First-principles data

Within r2SCAN+D3(BJ), a sheet of Th2S2SeH2 (space group R-3m) (3 layers) (remark: doubtful) is found to have a hole eff. mass (directional harmonic avg.) of 0.971 mₑ.
Within LDA, CuSiAsS (space group R3m) (remark: doubtful: the gap is so narrow that the bands may be inverted) is found to have a hole eff. mass (directional harmonic avg.) of 0.253 mₑ.
ordered GaP$_{0.5}$As$_{0.5}$ (space group P2$_{1}$/m) was studied in HSEsol, where its hole eff. mass (directional harmonic avg.) equals 0.197 mₑ.
CrSeBr (space group P3m1) was studied in LDA, where its hole eff. mass (directional harmonic avg.) equals 1.621 mₑ, its Hill-averaged shear modulus G$_{H}$ equals 19.37 GPa, its Hill-averaged Young's modulus equals 48.82 GPa, its C$_{11}$ equals 108.7 GPa, its C$_{12}$ equals 29.04 GPa and its C$_{13}$ equals 14.56 GPa.
Within PBEsol, GeC (space group P4$_{2}$/mnm) is found to have a hole eff. mass (directional harmonic avg.) of 0.583 mₑ, a Hill-averaged shear modulus G$_{H}$ of 122.5 GPa, a Hill-averaged Young's modulus of 297.0 GPa, a C$_{11}$ of 309.4 GPa, a C$_{12}$ of 104.2 GPa and a C$_{13}$ of 75.22 GPa.
Rb$_{2}$H$_{2}$Te (space group C2/c) was studied in r2SCAN+D3(BJ)-ATM+SOC (remark: doubtful), where its hole eff. mass (directional harmonic avg.) equals 3.841 mₑ.
Within HLE16, palladium thallium fluoride (PdTl$_{2}$F$_{6}$) (space group P$\bar{3}$m1) is found to have a hole eff. mass (directional harmonic avg.) of 2.445 mₑ.
Within HSE06, intermetallic ZrAuGa (space group F$\bar{4}$3m) is found to have a hole eff. mass (directional harmonic avg.) of 0.543 mₑ, a Hill-averaged shear modulus G$_{H}$ of 58.05 GPa, a Hill-averaged Young's modulus of 151.5 GPa, a C$_{11}$ of 184.3 GPa, a C$_{12}$ of 101.9 GPa and a C$_{44}$ of 73.02 GPa.